Simulation summary

| formula | symmetry | case | functional | remark | result |
|---|---|---|---|---|---|
| Al$_3$Zr (zirconium trialuminide) | I4/mmm | free-standing (101) nanofilm (thickness 0.44 nm), D023 structure, 9 atomic layers, both faces Al-terminated and cut 0.49 Å above the next Al layer, 300 K, current along [010] | PBEsol on rescaled r2SCAN geometries | not checked against measurements; the relaxation wasn't fully converged; functionals differ widely on its moments | ballistic conductance per width 3.33 G₀/nm; ballistic conductance per cross-sectional area 0.590 ×10¹⁵ S/m²; ratio to the bulk's ballistic conductance per area 1.34; ratio to the bulk's conductivity (at the same constant relaxation time) 0.510 |
| HfSi$_2$ (hafnium disilicide) | Cmcm | free-standing (001) nanofilm (thickness 0.73 nm), 4 atomic layers, 300 K, current along [100] | r2SCAN | not checked against measurements | ballistic conductance per width (Fermi level shifted by -0.2 eV) 4.73 G₀/nm; ballistic conductance per width (Fermi level shifted by -0.1 eV) 3.93 G₀/nm; ballistic conductance per width (Fermi level shifted by +0.1 eV) 3.59 G₀/nm; ballistic conductance per width (Fermi level shifted by +0.2 eV) 3.57 G₀/nm |
| Ni | Fm-3m | free-standing 0.52 nm thick (100) film, 3 atomic layers, 300 K, current along [011] | r2SCAN on rescaled PBEsol geometries | not checked against measurements | ballistic conductance per width 11.6 G₀/nm; ballistic conductance per cross-sectional area 1.72 ×10¹⁵ S/m²; ratio to the bulk's ballistic conductance per area 1.01; ratio to the bulk's conductivity (at the same constant relaxation time) 0.967; share of the ballistic conductance in the majority spin channel 34 % |
| NbAs (niobium arsenide) | I4$_1$md | free-standing (100) nanofilm (thickness 1.73 nm), 10 atomic layers, 300 K, current along [010] | RPBE on rescaled r2SCAN geometries | not checked against measurements; functionals differ widely on its moments; very sensitive to the Fermi level | ballistic conductance per width 3.45 G₀/nm; ballistic conductance per cross-sectional area 0.153 ×10¹⁵ S/m²; ratio to the bulk's ballistic conductance per area 2.86; ratio to the bulk's conductivity (at the same constant relaxation time) 1.07; share of the ballistic conductance in the majority spin channel 42 % |